At the r2SCAN level, the N<sub>O</sub>–N<sub>O</sub> pair in anatase TiO<sub>2</sub> (#141) (remark: a level of N_O–N_O may be missing) shows a metastable (5+/4+) thermodynamic transition level above the valence band edge of -0.25 eV, a metastable (4+/3+) thermodynamic transition level above the valence band edge of 2.01 eV, a metastable (3+/2+) thermodynamic transition level above the valence band edge of 1.57 eV, a metastable (2+/1+) thermodynamic transition level above the valence band edge of 2.56 eV, a metastable (1+/0) thermodynamic transition level above the valence band edge of 2.40 eV and a metastable acceptor ionization energy (0/1-) of 2.52 eV.